Calculated properties

compound & space group & method & computed direct band gap [eV] \\
\hline
ilmenite-type magnesium metastannate & R$\bar{3}$ & hybrid DFT (HSE06) & 4.73 \\